Calculated properties

Crystal  Symmetry  System  Theory  Result  experiment
CuZnHgBS4  I-4  on the lattice of CuZnHgBSe4  PBE0  theoretical lowest direct bandgap 2.024 eV  -
BaAsO3  Fm-3m  -  r²SCAN  theoretical lowest direct bandgap 1.919 eV  -
Au3S3TeV  R3m  -  HSE  theoretical lowest direct bandgap 1.614 eV; hole conductivity effective mass (directional harmonic mean) 0.455 m₀  -
spinel Ge2N4Si  -  biaxial ε_∥ = -1.5%, (001) plane  HSE06@PBE  theoretical lowest direct bandgap 2.837 eV  -
INiO6Rb  P312  at the lattice parameters of KNiO6I  r²SCAN  theoretical lowest direct bandgap 1.672 eV  -
BaFLaTe2  P4/nmm  -  MN15  theoretical lowest direct bandgap 1.756 eV  -
Mg3Cd2HgTe6  Cm  -  r²SCAN  theoretical lowest direct bandgap 1.397 eV  -
Ba2O6PbW  C2/m  at the lattice parameters of Ba2CaWO6  HSE  theoretical lowest direct bandgap 2.457 eV  -
Zr3N4  Pnma  -  HSEsol+SOC  theoretical lowest direct bandgap 1.994 eV  Zr3N4 (cubic (c-Zr3N4), I-43d): band gap = 1.6 eV
ordered Ba0.25Ca0.75S  Cmmm  at the lattice parameters of SrCa3S4  GGA-PBEsol  theoretical lowest direct bandgap 1.834 eV  -
Ge2HfO6Sr  F-43m  at the lattice parameters of SrHfPb2O6  PBE0  theoretical lowest direct bandgap 3.911 eV  -
HgZnSSe  P63mc  -  vdW-DF-C09  theoretical lowest direct bandgap 0.312 eV  -